{"compound": "rock-salt magnesium oxide", "system": "gallium–vacancy defect pair (Ga_Mg–v_Mg), charge +2, spin 3/2, about C2v symmetry, nucleus: O with 5 Mg at 2.09 to 2.20 Å, 2.97 Å from the atom with the most spin, mean of 2 alike", "method": "PBEsol on HSE06 geometries", "Fermi contact hyperfine coupling a_iso of ¹⁷O [MHz]": -7.45, "¹⁷O anisotropic HFCC A_aniso (A∥ = A_iso + 2A_aniso) [MHz]": -16.0, "¹⁷O quadrupole coupling constant [MHz]": -5.28, "net unpaired spin inside the atomic Voronoi polyhedron [electrons]": 0.418}